compound & space group & experimental value & functional & remark & result \\
\hline
C10H14B2Cl4N2O4Pt & #2 & - & r²SCAN+rVV10 shifted to the HSE06 gap & - & refractive index in the long-wavelength limit 1.78; electronic contribution to the dielectric constant 3.18; index of refraction n for 589 nm light 1.82; long-wavelength Δn 0.211; birefringence at 589 nm 0.228; Abbe number 27 \\
Ba3CeHf2O9 & P-3m1 & - & r²SCAN shifted to the HSE06 gap & - & refractive index in the long-wavelength limit 2.00; electronic contribution to the dielectric constant 4.00; index of refraction n for 589 nm light 2.04; long-wavelength Δn 0.003; birefringence at 589 nm 0.003; Abbe number 36 \\
antimony(V) oxide & #15 & refractive index = 2 (at 589 nm) & r²SCAN shifted to the HSE06 gap & - & refractive index in the long-wavelength limit 2.05; electronic contribution to the dielectric constant 4.19; index of refraction n for 589 nm light 2.14; long-wavelength Δn 0.071; birefringence at 589 nm 0.076; direct absorption edge (α = 1 μm⁻¹) 2.55 eV \\
TlCaF5 & C2/c & - & r²SCAN shifted to the HSE06 gap & - & refractive index in the long-wavelength limit 1.50; electronic contribution to the dielectric constant 2.24; index of refraction n for 589 nm light 1.51; long-wavelength Δn 0.037; birefringence at 589 nm 0.039; Abbe number 48 \\
NdBrCl2 & P21/m & - & r²SCAN+rVV10 shifted to the HSE06 gap & - & refractive index in the long-wavelength limit 1.99; electronic contribution to the dielectric constant 3.95; index of refraction n for 589 nm light 2.03; long-wavelength Δn 0.055; birefringence at 589 nm 0.060; Abbe number 30 \\
ordered Rb0.5Na0.5F & #129 & - & r²SCAN shifted to the HSE06 gap & - & refractive index in the long-wavelength limit 1.39; electronic contribution to the dielectric constant 1.92; index of refraction n for 589 nm light 1.39; long-wavelength Δn 0.010; birefringence at 589 nm 0.010; Abbe number 92 \\
TaTe4I & #2 & - & r²SCAN+rVV10 shifted to the HSE06 gap & - & refractive index in the long-wavelength limit 4.01; electronic contribution to the dielectric constant 16.1; index of refraction n for 589 nm light 3.58; long-wavelength Δn 0.853; birefringence at 589 nm 2.551; direct absorption edge (α = 1 μm⁻¹) 0.83 eV \\
PuPrRb2O6 & #225 & - & r²SCAN shifted to the HSE06 gap & 4f levels left out & refractive index in the long-wavelength limit 2.13; electronic contribution to the dielectric constant 4.52; index of refraction n for 589 nm light 2.25; Abbe number 11; direct absorption edge (α = 1 μm⁻¹) 3.28 eV; theoretical absorption onset relative to the band gap 0.02 eV \\
InRuO4 & P2/c & - & r²SCAN shifted to the HSE06 gap & - & refractive index in the long-wavelength limit 2.61; electronic contribution to the dielectric constant 6.80; index of refraction n for 589 nm light 2.96; long-wavelength Δn 0.150; birefringence at 589 nm 0.209; direct absorption edge (α = 1 μm⁻¹) 2.30 eV \\
Ti4Y2O11 & #15 & - & r²SCAN shifted to the HSE06 gap & - & refractive index in the long-wavelength limit 2.14; electronic contribution to the dielectric constant 4.59; index of refraction n for 589 nm light 2.20; long-wavelength Δn 0.071; birefringence at 589 nm 0.080; Abbe number 28 \\
AuGdBaTe3 & #63 & - & r²SCAN+rVV10 shifted to the HSE06 gap & - & refractive index in the long-wavelength limit 2.99; electronic contribution to the dielectric constant 8.94; index of refraction n for 589 nm light 3.55; long-wavelength Δn 0.093; birefringence at 589 nm 0.200; direct absorption edge (α = 1 μm⁻¹) 1.60 eV \\
CrKP2Se3S4 & #5 & - & r²SCAN+rVV10 shifted to the HSE06 gap & - & refractive index in the long-wavelength limit 2.40; electronic contribution to the dielectric constant 5.77; index of refraction n for 589 nm light 2.59; long-wavelength Δn 0.215; birefringence at 589 nm 0.305; direct absorption edge (α = 1 μm⁻¹) 2.74 eV \\